## methylated amorphous SiO2 (a model of SiOCH), with 2.8 Si-CH3 and 1.4 OH per nm², bis(cyclopentadienyl)ruthenium adsorbed on a full inhibitor layer of (dimethylamino)trimethylsilane (bound by SiMe3(NMe2) + H* → SiC3H9* + C2H7N; 0.7 per nm²), 1.45 nm² cell
transition-state theory on HSE06-D3(BJ)//r2SCAN+rVV10 results
remark: not checked against measurements; one patch of a glass that a learned potential made; the slab may have a lower form; with estimated vibrations
Arrhenius activation energy for molecular desorption (250 °C): 0.60 eV
log10 of the first-order rate constant for molecular desorption in s⁻¹ at 150 °C: 9.1
log10 of the first-order rate constant for molecular desorption in s⁻¹ at 250 °C: 10.5
log10 of the first-order rate constant for molecular desorption in s⁻¹ at 350 °C: 11.4